DFT results

| Formula | Space group | Case | Method | Result |
|---|---|---|---|---|
| tetragonal LaZnSbO | P4/nmm | carriers: both | hybrid DFT (HSE06) | minimum vertical separation between the two highest valence bands near the VBM (HSE06) 0.35 eV; larger of the average electron and hole effective masses in HSE06 0.34 m_0 |
| HgBe2Te3 | Imm2 | carriers: holes | hybrid DFT (HSE06) | minimum vertical separation between the two highest valence bands near the VBM (HSE06) 0.19 eV |
| tetragonal Ba2MgCd3As4 | P-4m2 | carriers: both | hybrid DFT (HSE06) | minimum vertical separation between the two highest valence bands near the VBM (HSE06) 0.57 eV; HSE06 contrast between electron and hole directions 74.8; larger of the average electron and hole effective masses in HSE06 0.32 m_0 |
| cubic Be3WN4 | P-43m | carriers: holes | hybrid DFT (HSE06) | minimum vertical separation between the two highest valence bands near the VBM (HSE06) 0.18 eV |
| vacancy-ordered double perovskite Cs2PtI6 | - | carriers: holes | hybrid DFT (HSE06) | minimum vertical separation between the two highest valence bands near the VBM (HSE06) 0.00 eV |